{"compound": "Cd3Zn5O8", "space_group": "P3m1", "system": "on the lattice of Mg3Zn5O8", "method": "hybrid DFT (HSE06)", "theoretical band gap Eg [eV]": 1.08}
{"compound": "Cd3SSeTe", "space_group": "Imm2", "system": "on the lattice of Hg3SSeTe", "method": "LAK", "theoretical band gap Eg [eV]": 1.15}
{"compound": "CaLiSn", "space_group": "I4/mmm", "system": "on the lattice of CaLiBi", "method": "OFR2", "theoretical band gap Eg [eV]": 0.00}
{"compound": "Lu2B", "space_group": "Fm-3m", "method": "HSE03", "theoretical band gap Eg [eV]": 0.00}